Simulation summary

HfTaAg(100) surface (space group P4/nmm, tetragonal), film thickness 13.5 Å by DFT (PBEsol) -> E_vac − EF 3.8 eV